According to PET-MAD-S 1.6 (machine-learned potential), BaAg2GaGe (I-4m2, tetragonal) has a compression modulus of 52 GPa.
According to GGA-PBEsol, Nb5W3 (P4/mmm) has a compression modulus of 228 GPa.
At the GGA-PBEsol level, HfWSi (Pnma, orthorhombic) shows a compression modulus of 214 GPa.
According to GGA-PBEsol, Sc2Cu2C (R-3m, rhombohedral) has a compression modulus of 104 GPa.
At the PET-OMAD-S (machine-learned potential) level, Sc2MoB6 (P6/mmm) shows a compression modulus of 212 GPa.
According to GGA-PBEsol, Y3Hg2Ga (P4/mmm) has a compression modulus of 73 GPa.
According to MACE-MPA-0 (machine-learned potential), Na2TaBiO6 (Fm-3m) has a compression modulus of 138 GPa.
According to GGA-PBEsol, Pb3SrO4 (Cmmm, orthorhombic) has a compression modulus of 98 GPa.
According to MACE-MPA-0 (machine-learned potential), CuInSnTe4 (I-4, tetragonal) has a compression modulus of 25 GPa.
According to EAM (force field), CoNi5 (Cmmm, orthorhombic) has a compression modulus of 180 GPa.
According to GGA-PBEsol, NiAu4Cu2 (I4/mmm, tetragonal) has a compression modulus of 159 GPa.
At the GGA-PBEsol level, MgPb5 (P-62m, hexagonal) shows a compression modulus of 45 GPa.
At the PET-OMat-S (machine-learned potential) level, Mg4ZnS2Se3 (Imm2) shows a compression modulus of 51 GPa.
According to PET-OMAD-S (machine-learned potential), GaAl2As3 (Immm, orthorhombic) has a compression modulus of 78 GPa.
According to GGA-PBEsol, Na3InI3Cl3 (P1, triclinic) has a compression modulus of 18 GPa.
At the MACE-MPA-0 (machine-learned potential) level, TaAgAl (Imma) shows a compression modulus of 150 GPa.